Relaxed structures from a DFT study of interstitial O near the interface of SiO2 on the polar faces of Al0.25Ga0.75N

They can include metastable forms and reference structures, such as a clean host or a free molecule. Learned potentials proposed many of the starting structures, and made any amorphous part.

A periodic cell (Al20Ga59H6N75O74Si33), relaxed in r2SCAN:
267
Lattice="11.4786 0 0 -0.4415 11.4701 0 0.8757 -0.6175 24.9292" pbc="T T T"
N 8.509 7.16 0.517
N 2.278 8.812 0.511
N 5.442 7.99 0.593
N 9.412 4.146 0.69
N 6.253 4.897 0.748
N 3.306 5.746 0.724
N 0.156 6.443 0.714
N 7.223 1.905 0.842
N 7.794 10.347 0.838
N 4.555 11.043 0.849
N 1.895 0.427 0.875
N 10.387 1.131 0.928
N 1.044 3.403 0.855
N 10.754 9.567 0.858
N 4.126 2.707 0.953
Ga 6.811 0.092 1.334
Ga 11.156 4.698 1.348
Ga 8.042 5.396 1.27
Al 5.043 6.206 1.343
Ga 1.904 7.026 1.297
Ga 10.298 7.713 1.251
Ga 7.221 8.526 1.29
Ga 4.061 9.213 1.276
Al 1.055 10.07 1.296
Ga 3.691 0.898 1.411
Ga 9.016 2.385 1.398
Ga 2.796 4.001 1.426
Al 9.494 10.861 1.447
Al 0.602 1.663 1.461
Ga 5.907 3.174 1.493
N 10.276 7.727 3.229
N 1.101 9.994 3.221
N 6.765 0.094 3.293
N 0.626 1.652 3.328
N 8.969 2.405 3.345
N 11.169 4.692 3.295
N 8.039 5.451 3.254
N 5.015 6.234 3.26
N 1.964 7.013 3.28
N 7.156 8.491 3.25
N 4.101 9.198 3.284
N 9.442 10.801 3.318
N 3.715 0.872 3.351
N 5.907 3.211 3.409
N 2.812 4.01 3.365
Ga 1.934 0.333 3.913
Ga 10.322 1.131 3.938
Ga 9.391 4.208 3.933
Al 6.319 4.983 3.918
Al 3.269 5.761 3.912
Ga 0.159 6.482 3.894
Ga 8.513 7.23 3.897
Al 5.431 7.986 3.893
Al 2.371 8.759 3.914
Ga 10.78 9.508 3.878
Ga 7.655 10.281 3.918
Ga 4.57 11.013 3.932
Ga 7.204 1.876 3.97
Ga 4.124 2.675 3.973
Ga 1.034 3.443 3.956
N 6.323 4.981 5.819
N 3.236 5.767 5.82
N 5.42 8.029 5.802
N 2.396 8.745 5.838
N 10.771 9.521 5.827
N 1.931 0.347 5.852
N 10.316 1.121 5.874
N 7.188 1.844 5.909
N 4.114 2.663 5.908
N 0.994 3.453 5.889
N 9.44 4.219 5.882
N 0.182 6.456 5.868
N 8.522 7.255 5.855
N 7.619 10.317 5.879
N 4.597 11.013 5.9
Al 1.925 6.988 6.438
Al 6.762 0.094 6.496
Ga 3.698 0.848 6.492
Ga 0.612 1.633 6.491
Ga 8.977 2.404 6.468
Ga 5.9 3.196 6.502
Ga 2.779 3.972 6.472
Al 11.18 4.703 6.467
Ga 8.078 5.471 6.524
Ga 5.012 6.251 6.52
Ga 10.301 7.75 6.473
Ga 7.178 8.514 6.513
Al 4.139 9.259 6.466
Ga 1.05 10.038 6.48
Ga 9.427 10.789 6.46
N 1.927 6.967 8.341
N 6.76 0.115 8.394
N 3.671 0.894 8.449
N 0.647 1.587 8.434
N 8.974 2.393 8.388
N 2.807 3.929 8.407
N 11.181 4.676 8.353
N 10.275 7.78 8.423
N 4.176 9.239 8.383
N 1.064 10.102 8.444
N 9.436 10.776 8.4
N 5.866 3.236 8.457
N 8.034 5.453 8.48
N 5.059 6.253 8.515
N 7.134 8.491 8.479
Ga 2.378 8.767 8.936
Ga 10.306 1.111 8.989
Ga 7.206 1.916 9.04
Al 4.115 2.685 8.954
Ga 9.414 4.174 9.033
Ga 0.116 6.471 8.959
Ga 7.657 10.291 9.021
Ga 4.559 11.051 9.043
Al 1.955 0.378 9.066
Ga 1.029 3.4 9.054
Al 6.32 4.959 9.149
Ga 3.272 5.693 9.05
Ga 8.514 7.249 9.121
Ga 10.775 9.546 9.094
Al 5.421 8.017 9.167
N 4.083 2.737 10.791
N 10.297 1.128 10.894
N 9.429 4.112 10.946
N 0.15 6.497 10.884
N 2.358 8.695 10.873
N 7.691 10.3 10.941
N 1.988 0.399 11.017
N 7.252 1.924 10.991
N 0.989 3.316 11.001
N 3.2 5.73 11.037
N 4.53 11.033 11.036
N 6.313 4.941 11.111
N 8.533 7.254 11.064
N 10.825 9.587 11.096
Al 1.872 6.962 11.207
N 5.341 8.088 11.161
Ga 6.791 0.123 11.545
Ga 3.801 1.012 11.524
Ga 11.195 4.68 11.537
Al 0.546 1.546 11.581
Al 9.017 2.377 11.575
Ga 5.816 3.091 11.592
Ga 1.177 10.062 11.6
Ga 9.431 10.84 11.554
Ga 2.746 3.899 11.67
Ga 8.158 5.417 11.677
Ga 7.215 8.55 11.71
Al 3.941 9.345 11.672
Ga 4.972 6.224 11.815
Ga 10.328 7.749 11.761
O 5.063 1.985 13.044
O 2.651 9.769 13.122
O 11.704 0.949 13.195
H 2.795 3.789 13.188
O 6.942 -0.046 13.317
O 9.305 2.135 13.267
O 11.387 5.143 13.277
H 10.531 7.863 13.275
O 8.69 5.268 13.394
O 7.506 8.925 13.483
O 4.984 6.046 13.642
O 9.077 11.039 13.775
Si 10.288 1.082 13.981
Si 7.488 10.42 14.073
Si 10.08 5.243 14.203
O 3.267 7.715 14.616
Si 5.196 2.289 14.653
Si 2.997 9.298 14.69
O 6.374 3.43 14.772
O 4.391 10.065 14.897
Si 4.13 6.375 14.97
O 3.723 2.737 15.152
O 10.141 4.004 15.235
O 2.982 5.251 15.249
O 10.099 6.554 15.193
O 10.623 1.463 15.514
O 5.602 1.039 15.579
O 6.897 10.488 15.594
O 1.143 3.251 15.689
Si 2.676 3.767 15.826
O 1.903 9.567 15.849
O 7.746 5.601 15.903
Si 5.348 10.935 15.87
Si 11.059 2.961 16.024
Si 7.111 4.088 16.071
O 5.03 6.606 16.341
Si 8.944 6.675 16.3
O 8.638 8.275 16.526
O 8.119 3.017 16.746
O 10.934 9.65 16.651
O 5.908 4.288 17.145
Si 0.977 9.412 17.187
O 4.802 10.593 17.346
O 2.96 3.802 17.395
Si 9.485 9.397 17.353
O 10.61 3.072 17.59
O 8.647 10.763 17.618
Si 5.571 5.783 17.67
O 9.454 6.189 17.762
O 1.093 7.959 17.943
Si 9.052 2.975 18.084
O 1.417 10.564 18.262
O 6.902 6.293 18.499
O 4.366 5.656 18.73
Si 3.109 4.626 18.754
Si 5.34 -0.441 18.905
Si 8.464 0.042 18.936
O 8.863 1.595 18.883
Si 8.41 5.788 18.937
O 9.876 8.917 18.857
O 1.803 5.553 18.983
O 6.889 -0.092 19.087
O 8.556 4.173 19.073
O 4.477 0.914 19.154
Si 1.374 7.078 19.302
Si 1.664 -0.357 19.792
O 3.361 3.452 19.817
O 4.424 9.729 19.78
O 2.085 1.188 20.007
Si 3.566 1.88 20.113
O 2.598 7.799 20.074
Si 9.93 9.845 20.196
O 11.164 10.88 20.21
O 8.889 6.492 20.306
O 11.558 6.914 20.283
O 8.618 10.776 20.261
Si 3.256 9.116 20.734
O 2.121 10.264 20.833
Si 10.168 7.131 21.072
O 9.996 8.723 21.34
O 4.31 1.963 21.54
O 5.855 -0.111 21.788
O 3.693 8.738 22.262
Si 5.283 1.182 22.553
O 10.126 6.458 22.578
O 6.365 8.384 22.604
Ga 6.154 10.142 22.849
O 5.382 4.251 23.237
O 1.639 7.313 23.241
O 6.465 1.963 23.346
O 11.512 4.278 23.299
O 10.249 1.903 23.383
O 8.817 4.085 23.377
O 2.777 4.711 23.351
O 7.435 6.181 23.432
O 1.604 0.861 23.501
O 4.673 6.671 23.541
O 7.718 10.801 23.501
O 8.749 8.291 23.634
Si 2.77 8.389 23.592
O 10.337 10.352 23.604
O 4.201 0.608 23.686
Ga 7.043 3.742 23.72
Ga 1.216 5.587 23.686
Si 8.982 6.7 23.705
Si 6.196 7.253 23.698
O 2.018 9.845 23.723
Si 10.243 3.449 23.8
Ga 11.335 0.579 23.877
Si 4.22 5.118 23.851
Si 2.785 -0.07 24.035
Si 8.877 9.838 23.997
O 5.125 9.918 24.43
H 8.041 1.272 24.746
H 1.949 2.775 24.758
H 11.589 9.037 24.765
H 5.083 2.084 24.866

A periodic cell (Al20Ga59H6N75O74Si33, charge -2), relaxed in r2SCAN:
267
Lattice="11.4786 0 0 -0.4415 11.4701 0 0.8757 -0.6175 24.9292" pbc="T T T"
N 2.283 8.845 0.325
N 8.457 7.206 0.477
N 3.323 5.783 0.632
Ga 4.234 9.313 0.623
N 9.394 4.182 0.666
N 6.228 4.887 0.729
N 0.167 6.472 0.681
N 1.874 0.421 0.845
N 7.21 1.901 0.84
N 1.039 3.421 0.839
N 10.753 9.583 0.839
N 7.756 10.398 0.777
N 10.385 1.166 0.914
N 4.104 2.7 0.925
N 4.541 11.053 1.144
Ga 1.952 7.068 1.234
Ga 10.279 7.729 1.225
Ga 11.152 4.724 1.329
Ga 8.006 5.429 1.254
Al 1.077 10.069 1.278
Ga 6.744 0.092 1.395
Ga 3.703 0.868 1.424
Ga 8.996 2.407 1.388
Ga 2.803 4.03 1.389
Al 5.025 6.205 1.401
N 5.38 8.005 1.386
Ga 7.19 8.575 1.352
Al 9.469 10.884 1.415
Al 0.605 1.673 1.457
Ga 5.888 3.165 1.501
N 8.034 5.465 3.243
N 1.985 7.033 3.226
N 10.298 7.727 3.204
N 1.103 10 3.191
N 0.622 1.661 3.319
N 8.981 2.432 3.334
N 2.795 4.033 3.335
N 11.172 4.709 3.273
N 4.992 6.12 3.314
N 7.275 8.537 3.304
N 9.457 10.824 3.291
N 6.843 0.127 3.351
N 3.669 0.946 3.377
N 5.912 3.2 3.412
Al 5.428 8 3.576
N 4.093 9.256 3.841
Ga 10.78 9.52 3.848
Ga 4.581 11.077 3.826
Ga 1.936 0.342 3.911
Ga 10.322 1.144 3.921
Ga 1.036 3.452 3.932
Ga 9.395 4.23 3.917
Al 6.319 4.969 3.94
Al 3.268 5.766 3.922
Ga 0.186 6.497 3.863
Ga 8.536 7.238 3.911
Al 2.352 8.769 3.932
Ga 7.224 1.891 3.988
Ga 4.111 2.708 3.976
Ga 7.685 10.299 3.961
N 5.508 7.951 5.743
N 6.349 4.95 5.836
N 3.224 5.767 5.83
N 10.758 9.523 5.806
N 1.925 0.343 5.853
N 10.32 1.121 5.865
N 7.21 1.86 5.927
N 4.115 2.685 5.918
N 0.999 3.451 5.873
N 9.453 4.216 5.872
N 0.188 6.441 5.851
N 8.557 7.233 5.866
N 2.298 8.71 5.862
N 7.634 10.319 5.916
N 4.623 11.1 5.891
Al 4.166 9.249 5.992
Al 11.186 4.697 6.449
Al 6.764 0.101 6.485
Ga 3.712 0.848 6.467
Ga 0.616 1.632 6.47
Ga 8.988 2.408 6.462
Ga 5.907 3.19 6.505
Ga 2.78 3.978 6.465
Ga 8.09 5.464 6.52
Ga 5.036 6.263 6.473
Al 1.916 6.976 6.452
Ga 10.317 7.745 6.452
Ga 7.174 8.491 6.477
Ga 1.037 10.032 6.469
Ga 9.43 10.788 6.457
N 11.185 4.662 8.343
N 4.202 9.223 8.3
N 6.778 0.114 8.393
N 3.668 0.889 8.445
N 0.647 1.585 8.422
N 8.985 2.388 8.389
N 2.808 3.915 8.406
N 1.928 6.943 8.362
N 10.286 7.768 8.411
N 1.061 10.097 8.434
N 9.45 10.77 8.404
N 5.871 3.224 8.467
N 8.046 5.439 8.485
N 5.072 6.232 8.5
N 7.155 8.476 8.47
Ga 2.431 8.776 8.839
Al 4.119 2.671 8.936
Ga 0.113 6.457 8.943
Ga 4.561 11.003 8.949
Al 1.953 0.367 9.03
Ga 10.314 1.107 8.973
Ga 7.212 1.904 9.028
Ga 1.036 3.391 9.042
Ga 9.42 4.164 9.027
Ga 3.297 5.676 9.022
Ga 7.658 10.276 8.988
Al 6.325 4.951 9.134
Ga 8.519 7.241 9.103
Al 5.418 8.016 9.086
Ga 10.789 9.528 9.067
N 4.083 2.723 10.782
N 2.37 8.692 10.805
N 10.301 1.117 10.887
N 9.439 4.096 10.946
N 0.153 6.48 10.876
N 7.691 10.284 10.923
N 1.973 0.378 10.991
N 7.26 1.909 10.986
N 0.995 3.3 10.996
N 3.211 5.714 11.021
N 4.534 11.012 10.999
N 6.319 4.926 11.109
Al 1.888 6.959 11.098
N 8.541 7.236 11.057
N 5.349 8.067 11.14
N 10.828 9.562 11.077
Ga 3.789 0.974 11.428
Ga 6.784 0.105 11.515
Ga 11.207 4.668 11.524
Ga 1.183 10.027 11.539
Ga 9.435 10.819 11.484
Al 0.549 1.529 11.57
Al 9.019 2.361 11.568
Ga 5.821 3.075 11.575
Al 3.948 9.319 11.605
Ga 2.753 3.89 11.657
Ga 8.162 5.401 11.663
Ga 10.335 7.73 11.745
Ga 7.214 8.532 11.68
Ga 4.975 6.214 11.794
O 5.091 1.996 13.036
O 2.635 9.698 13.087
O 11.704 0.942 13.192
H 2.796 3.793 13.18
O 6.945 -0.064 13.295
O 9.303 2.118 13.266
O 11.385 5.102 13.278
H 10.537 7.84 13.261
O 8.685 5.239 13.392
O 7.509 8.907 13.462
O 4.97 6.021 13.638
O 9.073 11.023 13.813
Si 10.285 1.058 13.972
Si 7.488 10.401 14.051
Si 10.078 5.214 14.192
Si 5.205 2.28 14.633
O 3.281 7.69 14.663
Si 2.985 9.267 14.653
O 6.375 3.426 14.778
O 4.357 10.077 14.85
Si 4.139 6.344 14.976
O 3.729 2.71 15.151
O 10.092 6.53 15.182
O 10.145 3.993 15.252
O 2.994 5.223 15.295
O 10.628 1.446 15.508
O 5.617 1.031 15.562
O 6.873 10.451 15.571
O 1.149 3.231 15.713
Si 2.69 3.73 15.845
O 1.88 9.533 15.809
Si 5.33 10.92 15.825
O 7.739 5.571 15.902
Si 11.061 2.937 16.024
Si 7.112 4.059 16.076
Si 8.937 6.643 16.285
O 5.045 6.564 16.352
O 8.609 8.239 16.507
O 10.912 9.595 16.603
O 8.124 2.985 16.741
Si 0.957 9.367 17.143
O 5.919 4.245 17.164
Si 9.467 9.362 17.314
O 4.76 10.576 17.295
O 2.982 3.724 17.418
O 10.611 3.03 17.595
O 8.643 10.739 17.579
Si 5.573 5.741 17.681
O 9.453 6.159 17.745
O 1.073 7.92 17.918
Si 9.051 2.94 18.081
O 1.38 10.543 18.199
O 6.905 6.256 18.5
O 4.369 5.6 18.741
Si 3.116 4.566 18.77
O 9.861 8.885 18.816
Si 5.303 -0.463 18.852
Si 8.439 -0.002 18.896
O 8.841 1.553 18.871
Si 8.417 5.761 18.93
O 6.864 -0.147 19.026
O 1.8 5.497 18.952
O 4.478 0.911 19.11
O 8.564 4.143 19.067
Si 1.358 7.022 19.273
Si 1.618 -0.382 19.728
O 4.345 9.717 19.71
O 3.373 3.408 19.86
O 2.086 1.145 19.969
O 2.598 7.736 20.021
Si 3.572 1.824 20.126
O 11.1 10.912 20.11
Si 9.914 9.819 20.151
O 8.565 10.703 20.22
O 8.9 6.474 20.284
O 11.55 6.853 20.26
Si 3.203 9.081 20.677
O 2.021 10.181 20.757
Si 10.17 7.106 21.071
O 10.059 8.714 21.293
O 6.443 8.176 21.542
O 4.304 1.805 21.555
O 5.867 -0.25 21.703
O 3.616 8.731 22.215
Ga 6.413 9.875 22.33
Si 5.325 1.01 22.543
O 10.058 6.465 22.573
Si 6.119 7.375 22.912
O 1.517 7.315 23.129
O 5.354 4.112 23.213
O 4.731 6.572 23.199
O 7.729 10.755 23.219
O 6.483 1.848 23.3
O 11.469 4.311 23.255
O 2.775 4.737 23.296
O 10.254 1.936 23.354
O 8.756 4.08 23.352
O 7.34 6.337 23.358
O 1.637 0.915 23.484
Si 2.619 8.407 23.506
O 8.726 8.362 23.516
O 1.894 9.871 23.622
O 10.326 10.41 23.604
O 4.266 0.37 23.656
Ga 7.009 3.644 23.738
Ga 1.205 5.584 23.668
Si 8.9 6.781 23.687
Si 10.206 3.482 23.783
Si 4.251 5.105 23.757
O 5.924 8.718 23.848
Ga 11.353 0.628 23.88
Si 8.846 9.892 23.949
Si 2.764 -0.086 24.019
H 8.002 1.246 24.746
H 1.94 2.777 24.744
H 11.577 9.059 24.748
H 5.073 2.064 24.839

A periodic cell (Al20Ga59H6N75O74Si33, charge -1, net moment 1 μB), relaxed in r2SCAN:
267
Lattice="11.4786 0 0 -0.4415 11.4701 0 0.8757 -0.6175 24.9292" pbc="T T T"
N 2.291 8.827 0.331
N 8.476 7.192 0.47
N 3.334 5.767 0.631
Ga 4.226 9.231 0.637
N 9.401 4.17 0.664
N 6.242 4.863 0.722
N 0.177 6.46 0.68
N 7.213 1.877 0.847
N 1.048 3.412 0.835
N 10.761 9.574 0.839
N 7.767 10.392 0.787
N 1.891 0.41 0.856
N 10.396 1.157 0.912
N 4.115 2.677 0.932
N 4.551 11.035 1.085
Ga 8.017 5.419 1.246
Ga 1.956 7.048 1.235
Ga 10.292 7.717 1.218
Ga 11.159 4.714 1.325
N 5.431 7.961 1.336
Ga 7.226 8.557 1.334
Al 1.083 10.055 1.28
Ga 6.785 0.081 1.429
Ga 9.008 2.399 1.383
Ga 2.81 4.019 1.383
Al 5.042 6.175 1.385
Al 9.486 10.878 1.414
Ga 3.689 0.871 1.456
Al 0.612 1.668 1.453
Ga 5.9 3.154 1.501
N 8.04 5.466 3.237
N 1.996 7.04 3.23
N 10.301 7.729 3.2
N 1.103 10.003 3.197
N 0.634 1.662 3.317
N 8.984 2.429 3.332
N 2.804 4.029 3.33
N 11.18 4.71 3.271
N 4.997 6.132 3.306
N 7.277 8.54 3.295
N 9.46 10.825 3.292
N 6.819 0.121 3.368
N 3.698 0.925 3.392
N 5.919 3.204 3.412
Al 5.43 8.016 3.507
N 4.09 9.316 3.46
Ga 10.785 9.519 3.848
Ga 1.938 0.342 3.913
Ga 10.331 1.146 3.921
Ga 1.042 3.455 3.932
Ga 9.401 4.232 3.913
Al 6.325 4.978 3.933
Al 3.273 5.767 3.914
Ga 0.191 6.503 3.858
Ga 8.54 7.239 3.903
Al 2.389 8.791 3.899
Ga 4.586 11.068 3.948
Ga 7.23 1.899 3.989
Ga 4.12 2.712 3.976
Ga 7.693 10.297 3.961
N 5.438 8.032 5.729
N 6.346 4.977 5.83
N 3.227 5.774 5.819
N 0.195 6.464 5.844
N 2.381 8.748 5.839
N 10.775 9.53 5.807
N 1.933 0.355 5.853
N 10.325 1.131 5.864
N 7.206 1.868 5.927
N 4.12 2.687 5.915
N 1.003 3.461 5.871
N 9.455 4.228 5.867
N 8.545 7.251 5.859
N 7.64 10.334 5.913
N 4.614 11.06 5.933
Al 11.192 4.713 6.445
Al 1.929 6.998 6.429
Al 4.169 9.261 6.375
Al 6.777 0.112 6.5
Ga 3.706 0.865 6.486
Ga 0.618 1.644 6.476
Ga 8.993 2.418 6.462
Ga 5.908 3.21 6.506
Ga 2.783 3.988 6.465
Ga 8.092 5.477 6.518
Ga 5.029 6.291 6.452
Ga 10.314 7.757 6.454
Ga 7.16 8.508 6.46
Ga 1.055 10.042 6.464
Ga 9.442 10.797 6.459
N 11.189 4.679 8.338
N 1.931 6.969 8.338
N 4.191 9.242 8.34
N 6.774 0.125 8.402
N 3.672 0.903 8.45
N 0.652 1.595 8.425
N 8.987 2.399 8.386
N 2.81 3.933 8.403
N 10.287 7.783 8.41
N 1.069 10.11 8.433
N 9.452 10.782 8.402
N 5.872 3.239 8.463
N 8.046 5.454 8.479
N 5.07 6.256 8.489
N 7.145 8.491 8.459
Al 4.119 2.69 8.943
Ga 0.121 6.473 8.943
Ga 2.399 8.778 8.89
Ga 10.317 1.118 8.979
Ga 7.216 1.923 9.033
Ga 1.036 3.405 9.043
Ga 9.424 4.178 9.023
Ga 3.292 5.698 9.021
Ga 7.664 10.286 8.995
Ga 4.565 11.047 9.006
Al 1.959 0.383 9.05
Al 6.324 4.968 9.129
Ga 8.519 7.255 9.098
Al 5.429 8.018 9.124
Ga 10.789 9.545 9.076
N 4.084 2.741 10.782
N 2.369 8.7 10.833
N 10.303 1.129 10.889
N 9.439 4.109 10.938
N 0.158 6.494 10.875
N 7.696 10.295 10.925
N 1.988 0.397 11.008
N 7.258 1.923 10.989
N 0.996 3.314 10.994
N 3.21 5.731 11.017
N 4.534 11.028 11.015
N 6.317 4.942 11.102
Al 1.885 6.967 11.15
N 8.542 7.25 11.051
N 5.347 8.082 11.146
N 10.833 9.58 11.083
Ga 6.793 0.117 11.523
Ga 3.804 1.007 11.495
Ga 11.204 4.679 11.524
Ga 9.437 10.834 11.514
Al 0.552 1.544 11.575
Al 9.022 2.376 11.568
Ga 5.819 3.091 11.571
Al 3.948 9.338 11.636
Ga 1.185 10.052 11.57
Ga 2.752 3.906 11.656
Ga 8.163 5.414 11.658
Ga 10.335 7.744 11.746
Ga 7.219 8.545 11.686
Ga 4.974 6.222 11.802
O 5.048 1.965 13.022
O 2.635 9.728 13.099
O 11.704 0.95 13.193
H 2.799 3.814 13.178
O 6.941 -0.057 13.3
O 9.302 2.127 13.264
O 11.38 5.116 13.275
H 10.537 7.849 13.262
O 8.68 5.235 13.382
O 7.507 8.914 13.465
O 4.961 6.013 13.638
O 9.073 11.029 13.785
Si 10.284 1.068 13.971
Si 7.486 10.408 14.055
Si 10.07 5.215 14.19
Si 5.175 2.259 14.627
O 3.244 7.671 14.619
Si 2.981 9.255 14.66
O 6.353 3.399 14.754
O 4.378 10.022 14.855
Si 4.116 6.339 14.971
O 3.702 2.699 15.139
O 10.136 3.99 15.242
O 10.076 6.531 15.176
O 2.982 5.211 15.296
O 5.581 1.006 15.548
O 10.614 1.444 15.509
O 6.877 10.461 15.575
O 1.132 3.228 15.718
O 1.885 9.525 15.819
Si 5.324 10.901 15.829
Si 2.673 3.72 15.851
O 7.719 5.565 15.879
Si 11.044 2.937 16.028
Si 7.088 4.053 16.052
O 5.016 6.579 16.345
Si 8.916 6.637 16.277
O 8.597 8.234 16.505
O 10.91 9.58 16.601
O 8.099 2.984 16.728
O 5.886 4.25 17.127
Si 0.952 9.353 17.148
Si 9.464 9.351 17.313
O 4.746 10.566 17.296
O 2.972 3.705 17.422
O 10.583 3.031 17.593
O 8.645 10.731 17.578
Si 5.551 5.742 17.665
O 9.43 6.143 17.734
O 1.071 7.903 17.915
Si 9.021 2.935 18.072
O 1.372 10.526 18.209
O 6.885 6.251 18.483
O 4.355 5.591 18.733
Si 3.108 4.55 18.773
O 9.858 8.877 18.816
Si 8.431 -0.011 18.89
O 8.816 1.547 18.86
Si 8.393 5.752 18.92
Si 4.855 10.994 18.854
O 6.859 -0.172 19.022
O 1.791 5.478 18.961
O 4.476 0.899 19.125
O 8.53 4.134 19.061
Si 1.35 7.006 19.271
Si 1.61 -0.394 19.736
O 4.338 9.704 19.712
O 3.376 3.396 19.866
O 2.079 1.133 19.976
O 2.586 7.722 20.027
Si 3.564 1.811 20.135
Si 9.905 9.811 20.15
O 11.094 10.9 20.123
O 8.557 10.699 20.221
O 8.882 6.465 20.274
O 11.537 6.846 20.254
Si 3.193 9.068 20.674
O 2.016 10.171 20.768
Si 10.154 7.097 21.056
O 10.035 8.703 21.293
O 4.283 1.783 21.577
O 6.453 8.174 21.555
O 5.881 -0.249 21.695
O 3.616 8.721 22.213
Ga 6.423 9.874 22.317
Si 5.328 0.998 22.542
O 10.051 6.456 22.562
Si 6.121 7.379 22.925
O 1.518 7.305 23.137
O 5.366 4.112 23.203
O 4.733 6.574 23.217
O 7.718 10.752 23.249
O 6.478 1.836 23.314
O 8.763 4.07 23.35
O 11.475 4.302 23.255
O 2.783 4.726 23.297
O 10.261 1.923 23.358
O 7.34 6.335 23.366
O 1.659 0.903 23.496
Si 2.626 8.392 23.501
O 8.726 8.356 23.535
O 1.902 9.854 23.643
O 10.33 10.403 23.608
O 4.298 0.329 23.676
Ga 7.017 3.631 23.724
Ga 1.212 5.572 23.66
Si 8.905 6.771 23.679
Si 10.212 3.471 23.776
Si 4.26 5.097 23.751
Ga 11.369 0.619 23.871
O 5.91 8.728 23.857
Si 2.783 -0.104 24.025
Si 8.851 9.888 23.953
H 1.947 2.77 24.739
H 11.588 9.051 24.748
H 8.005 1.217 24.753
H 5.088 2.033 24.846
